DFT results

1. trigonal TlPbPuBr6 (space group P-31c): r2SCAN+rVV10 shifted to the HSE06 gap direct absorption edge (α = 1 μm⁻¹) 4.56 eV, calculated absorption threshold measured from the band-gap energy 1.40 eV, direct absorption edge (α = 10 μm⁻¹) 5.51 eV, direct optical absorption coefficient α at λ = 589 nm 0.00 per μm, ideal solar cell efficiency for a 0.5 μm thick absorber with direct absorption only 0.2 %
2. trigonal BaBiAtO6 (space group P312): r2SCAN shifted to the HSE06 gap direct absorption edge (α = 1 μm⁻¹) 3.17 eV, calculated absorption threshold measured from the band-gap energy 0.24 eV, direct absorption edge (α = 10 μm⁻¹) 3.18 eV, direct optical absorption coefficient α at λ = 589 nm 0.00 per μm, ideal solar cell efficiency for a 0.5 μm thick absorber with direct absorption only 1.9 %
3. trigonal C7H8MnO7 (space group P3221): r2SCAN+rVV10 shifted to the HSE06 gap direct absorption edge (α = 1 μm⁻¹) 3.80 eV, calculated absorption threshold measured from the band-gap energy 0.00 eV, direct absorption edge (α = 10 μm⁻¹) 3.87 eV, direct optical absorption coefficient α at λ = 589 nm 0.00 per μm, ideal solar cell efficiency for a 0.5 μm thick absorber with direct absorption only 0.3 %
4. orthorhombic dicesium disulfide (space group Immm): r2SCAN+rVV10 shifted to the HSE06 gap direct absorption edge (α = 1 μm⁻¹) 3.14 eV, calculated absorption threshold measured from the band-gap energy 0.44 eV, direct absorption edge (α = 10 μm⁻¹) 4.19 eV, direct optical absorption coefficient α at λ = 589 nm 0.00 per μm, ideal solar cell efficiency for a 0.5 μm thick absorber with direct absorption only 2.9 %